Computed values

BaMg₂In₂ (I4/mmm, No. 139); PBEsol; net magnetic moment 0.00 μB per atom
Li₄SrN₂ (I4₁/amd, No. 141); r2SCAN; density 2.46 g/cm³; energy above competing phases -15 meV/atom; cohesive energy 3.06 eV/atom
TiReTc (P3m1); r2SCAN; density 12.48 g/cm³; energy above competing phases 43 meV/atom; cohesive energy 6.58 eV/atom; states at Fermi level 0.34 per eV per atom
Zn₂Sn₄As₅ (P3̄m1, No. 164); r²SCAN+rVV10; volume 22.3 Å³ per atom